Simulation summary

Q: What does r²SCAN give for wurtzite-derived MoZn3N4?
A: The high-frequency dielectric constant ε∞ (r2SCAN) is 7.05.

Q: What does strained cells' stresses (r2SCAN+rVV10) give for Mg2BaSb2 (space group P-3m1, No. 164)?
A: The P-wave modulus (AMSET input) is 78 GPa.

Task: estimate the r²SCAN result for the (001) surface of Hf3C2O (space group Immm, No. 71).
Answer: surface energy σ 2.18 J m⁻²

Task: estimate the Meep, on r2SCAN+rVV10 result for Sc3Sb2Te (space group Immm, No. 71).
Answer: extinction ratio of the wire-grid polariser at a wavelength of 365 nm 27.9 dB and WGP transmittance at 365 nm 65 %

Task: estimate the r²SCAN result for SrN2O6 (space group Pa-3, No. 205).
Answer: net spin moment 0.00 μB/atom

Task: estimate the phonons alone in r2SCAN, at 300 K result for GaNb3C2 (space group P6_3/mmc, No. 194).
Answer: electron mean free path λ at room temperature (r2SCAN, with any SOC correction) 5.0 nm and phonon-limited electrical resistivity at room temperature 63.88 μΩ cm

Task: estimate the G₀W₀@r2SCAN result for MgSrSi (space group Pnma, No. 62).
Answer: G0W0 Fermi surface complexity factor for holes 1.6, single-shot GW effective mass of holes in the lightest direction 0.31 m_e, one-shot GW effective mass of holes in the heaviest direction 0.56 m_e, assured Fermi surface complexity factor for holes from G0W0 1.6 and assured hole DOS mass mdh from single-shot GW 0.60 m_e

Task: estimate the HSE06 result for Rb2TeSe4 (space group C2/m, No. 12).
Answer: calculated VBM–CBM gap 1.66 eV

Q: What does HSEsol give for cubic CdO2 (space group Pa-3, No. 205)?
A: The formation energy from the elements is -0.57 eV/atom.

Task: estimate the r2SCANh result for W2As2O9 (space group Cmce).
Answer: calculated min. direct gap 3.35 eV, calculated band gap with SOC 2.87 eV, mass per unit volume 6.29 g cm⁻³ and energy relative to competing phases 31 meV/atom

Q: What does PBEsol give for MgNi3Si2 (space group P63/mmc)?
A: The smallest principal value of the phonon-limited resistivity tensor at room temperature is 7.64 μΩ cm, the ratio of the largest to the smallest principal resistivity is 2.71, the resistivity due to phonon scattering at 77 K, calculated with Ziman's formula is 1.28 μΩ cm, the phonon-limited TCR at room temperature is 0.380 % per K, the electron momentum relaxation time at room temperature (Drude model) is 16.1 fs and the Drude plasma frequency ωp from PBEsol is 5.60 eV.

Q: What does optB86b-vdW give for MoTaSe2S2 (space group P-6m2, No. 187)?
A: The volume is 19.9 A^3/atom.

Task: estimate the DD-RSH-CAM result for Mg2Ti3O8 (space group P63mc).
Answer: calculated VBM–CBM gap 5.77 eV

Task: estimate the r2SCAN+U result for NbNiLiO4 (space group P4_322, No. 95).
Answer: calculated VBM–CBM gap 3.53 eV

Task: estimate the r2SCAN+rVV10 result for the (130) surface of Bi2Sr3O (space group Cmcm, No. 63).
Answer: workfunction 3.80 eV

Task: estimate the HSE06+D3 result for Sn3Se4 (space group R-3m, No. 166) (temperature: 300) (remark: without scattering by electrons; metallic, and in good metals electrons carry most of the heat; the lattice part leaves out scattering by electrons, so may be too high).
Answer: BTE-calculated κ_latt in the direction of easiest heat flow at room temperature (DFT-HSE06) 2.68 W/m·K, isotropic average of κl at room temperature in the absence of isotopic disorder (HSE06 Boltzmann transport calculation) 2.00 W/m·K, κL along a at room temperature (HSE06, BTE) 2.68 W/m·K, κph,b (300 K, HSE06 BTE) 2.68 W/m·K and c-axis lattice thermal conductivity at room temperature from the Boltzmann transport equation with HSE06 0.56 W/m·K